Crystal	System	Theory	Remark	Result
I⁺ + Mo + 2e⁻ channel in the electron ionization of gas-phase MoI	-	r2SCAN-D4//ωB97X-D3(BJ)	not checked against measurements; includes a large, rough spin-orbit shift	thermochemical threshold energy at 0 K 12.93 eV
a-InGaZnO (In:Ga:Zn = 5:1:3)	O atom (neighbours Zn at 1.96 Å (which has 4 O), Zn at 2.09 Å (5 O), In at 2.16 Å (6 O), In at 2.18 Å (6 O)), no defects, quench #1, broadening = 1 eV, energy calibrated to expt. ZnO peak	LAK with a full core hole on r2SCAN geometries	not checked against measurements; a learned potential made the glass	peak cross-section of the O K-edge absorption (1st of 2 peaks) 1.11 Mb; peak cross-section of the O K-edge absorption (2nd of 2 peaks) 0.90 Mb
NH3 adsorbed on bare Cu(100)	coverage 0.99 per nm², intact	r2SCAN+rVV10	-	net Bader charge on the adsorbate 0.09 e; work function change on adsorption -0.87 eV
CCCHO_ads on molybdenum (111)	-	rev-vdW-DF2	-	net Bader charge on the adsorbate -2.28 e; work function change on adsorption (one adsorbate per 1.2 nm²) -0.01 eV; highest harmonic wavenumber of the adsorbate 2972 cm-1
cubic diamond (carbon)	H in an interstitial position (H_i), lowest-energy configuration for each charge state	DD-r2SCAN	-	lowest principal value of the elastic dipole (positive if it expands the crystal) (charge -1, Fermi level at the valence band top) 2.3 eV; middle principal value of the elastic dipole (positive if it expands the crystal) (charge -1, Fermi level at the valence band top) 2.3 eV; highest principal value of the elastic dipole (positive if it expands the crystal) (charge -1, Fermi level at the valence band top) 42.8 eV
β-phase Si3N4 (0001) surface with areal densities of 6.0 NH2/nm² and 6.0 NH/nm²	band of the N-H stretch of NH bonded to Mo and N (mixed with the antisymmetric N-H stretch of hydrogen-bonded NH2 bonded to N; one mode per cell) at the reacting site after the step N-MoF5* + N2H4 → N-MoF4(NHNH2)* + HF (earlier: MoF6 binds at N-H and loses F as HF; one surface proton had also moved), lateral cell size 1.5 nm²	rev-vdW-DF2	such values missed their lab check in r2SCAN+rVV10; the product may have lower forms	harmonic wavenumber 3396 cm-1
hexafluoroacetylacetone (enol) adsorbed on bare rutile TiO2(110)	coverage 0.87 per nm², intact	r2SCAN+rVV10	not checked against measurements; depends on the slab's thickness; at best metastable, as a reacted form is lower in r2SCAN+rVV10	adsorption energy (negative if bound) -1.78 eV
PF3 adsorbed on Si-terminated hexagonal MoSi2(10-11)	-	rev-vdW-DF2	-	zero-point energy change on adsorption 0.05 eV; net Bader charge on the adsorbate -0.30 e; work function change on adsorption (one adsorbate per 1.07 nm²) 0.17 eV; highest harmonic wavenumber of the adsorbate 805 cm-1
Heusler AgAuZn2	-	r2SCAN + Boltzmann transport with electron-phonon scattering	this method missed its lab check on Hall coefficients for a constant mean free path	ordinary weak-field Hall coefficient at 295 K (negative if electron-like) 0.572 ×10⁻¹⁰ m³/C; phonon-limited Hall mobility at 295 K 8.8 cm²/(V s)
a-InGaZnO (In:Ga:Zn = 1:2:1)	O atom (bonded to 2 In, 1 Ga and 1 Zn; 2.94 Å from the defect) at an O vacancy (charge 0; the missing O was bonded to 1 Ga and 3 Zn; nearest metals Zn at 1.5 Å, Zn at 1.6 Å, Zn at 1.6 Å, Ga at 2.7 Å and In at 3.5 Å)	r²SCAN	such values missed their lab check; a learned potential made the glass	quadrupole coupling C_Q of ¹⁷O -2.85 MHz; field-gradient asymmetry η 0.49
ScF3(100) at its fivefold site	reaction Sc(Me2amd)* + 2 F* → Sc vacancy + ScF2(Me2amd)(g) (Me2amd = N,N'-dimethylacetamidinate) at a top Sc atom (originally bonded to 5 F), 1.62 nm² cell	r2SCAN+rVV10	not checked against measurements; the vacancy's form may be peculiar to r2SCAN+rVV10	desorption energy of the etch product 5.53 eV
low-density non-crystalline InGaZnO4 (mass density 5.24 g/cm³)	O atom (neighbours Ga at 1.82 Å (which has 4 O), Zn at 2.09 Å (5 O), In at 2.15 Å (4 O); 3.84 Å from the defect) at interstitial H (charge -1; as H on metal; nearest metals In at 1.9 Å, In at 2.1 Å, Ga at 3.1 Å, Zn at 3.3 Å and Zn at 3.5 Å)	LAK ΔSCF on r2SCAN geometries	not checked against measurements; a learned potential made the glass; usually not the lowest form at this charge; without the cell's charged background, about 0.2 eV higher per unit of positive charge	core-level O 1s binding-energy shift (relative to its element's mean in the defect-free film) -0.44 eV